{"compound": "alpha-Al2O3", "space_group": "R-3c", "system": "Ca on Al's site next to a vacancy of O, in its lowest form at each charge", "method": "HSE06 hybrid DFT", "remark": "not checked against measurements", "change in formation energy at a hydrostatic volume change of -1.5% (charge -1, Fermi level at the valence band top) [meV]": 231, "change in formation energy at a hydrostatic volume change of +1.5% (charge -1, Fermi level at the valence band top) [meV]": -235, "change in formation energy at -2% biaxial strain in the (001) plane (charge -1, Fermi level at the valence band top) [meV]": 533, "change in formation energy at +2% biaxial strain in the (001) plane (charge -1, Fermi level at the valence band top) [meV]": -786, "change in formation energy at -1% strain under uniaxial stress along [100] in the most favourable orientation (charge -1, Fermi level at the valence band top) [meV]": 88, "change in formation energy at +1% strain under uniaxial stress along [100] in the most favourable orientation (charge -1, Fermi level at the valence band top) [meV]": -141}
{"compound": "diamond cubic Si", "system": "complex of interstitial hydrogen and a platinum substitutional (H_i–Pt_Si), most favourable atomic arrangement for each defect charge", "method": "HSE06 hybrid DFT", "remark": "the spin is unsure", "change in formation energy at a hydrostatic volume change of -1.5% (charge -1, Fermi level at the valence band top) [meV]": 4, "change in formation energy at a hydrostatic volume change of +1.5% (charge -1, Fermi level at the valence band top) [meV]": -6, "change in formation energy at -2% biaxial strain in the (001) plane in the most favourable orientation (charge -1, Fermi level at the valence band top) [meV]": -277, "change in formation energy at +2% biaxial strain in the (001) plane in the most favourable orientation (charge -1, Fermi level at the valence band top) [meV]": -327, "change in formation energy at -1% strain under uniaxial stress along [110] in the most favourable orientation (charge -1, Fermi level at the valence band top) [meV]": -179}
{"compound": "4H-SiC", "system": "complex of the carbon self-interstitial and scandium replacing silicon (C_i–Sc_Si), most favourable atomic arrangement for each defect charge", "method": "HSE06 hybrid DFT", "remark": "not checked against measurements", "change in formation energy at a hydrostatic volume change of -1.5% (charge -1, Fermi level at the valence band top) [meV]": 429, "change in formation energy at a hydrostatic volume change of +1.5% (charge -1, Fermi level at the valence band top) [meV]": -420, "change in formation energy at -2% biaxial strain in the (001) plane (charge -1, Fermi level at the valence band top) [meV]": 1254, "change in formation energy at +2% biaxial strain in the (001) plane (charge -1, Fermi level at the valence band top) [meV]": -1403, "change in formation energy at -1% strain under uniaxial stress along [100] in the most favourable orientation (charge -1, Fermi level at the valence band top) [meV]": 96, "change in formation energy at +1% strain under uniaxial stress along [100] in the most favourable orientation (charge -1, Fermi level at the valence band top) [meV]": -355}
{"compound": "wurtzite GaN", "space_group": "P63mc", "system": "Li on Ga's site next to Sn on Ga's site, in its lowest form at each charge", "method": "HSE06 hybrid DFT", "remark": "not checked against measurements", "change in formation energy at a hydrostatic volume change of -1.5% (charge -1, Fermi level at the valence band top) [meV]": 125, "change in formation energy at a hydrostatic volume change of +1.5% (charge -1, Fermi level at the valence band top) [meV]": -130, "change in formation energy at -2% biaxial strain in the (001) plane (charge -1, Fermi level at the valence band top) [meV]": 228, "change in formation energy at +2% biaxial strain in the (001) plane (charge -1, Fermi level at the valence band top) [meV]": -429, "change in formation energy at -1% strain under uniaxial stress along [100] in the most favourable orientation (charge -1, Fermi level at the valence band top) [meV]": 2, "change in formation energy at +1% strain under uniaxial stress along [100] in the most favourable orientation (charge -1, Fermi level at the valence band top) [meV]": -85}
{"compound": "tetragonal rutile SnO2", "system": "complex of zinc replacing tin and antimony replacing tin (Zn_Sn–Sb_Sn), most favourable atomic arrangement for each defect charge", "method": "HSE06 hybrid DFT", "remark": "the supercell may bias an open shell's anisotropy; not checked against measurements", "change in formation energy at a hydrostatic volume change of -1.5% (charge +1, Fermi level at the valence band top) [meV]": -10, "change in formation energy at a hydrostatic volume change of +1.5% (charge +1, Fermi level at the valence band top) [meV]": -1, "change in formation energy at -2% biaxial strain in the (001) plane (charge +1, Fermi level at the valence band top) [meV]": -39, "change in formation energy at +2% biaxial strain in the (001) plane (charge +1, Fermi level at the valence band top) [meV]": -28, "change in formation energy at -1% strain under uniaxial stress along [100] in the most favourable orientation (charge +1, Fermi level at the valence band top) [meV]": -10, "change in formation energy at +1% strain under uniaxial stress along [100] in the most favourable orientation (charge +1, Fermi level at the valence band top) [meV]": -8}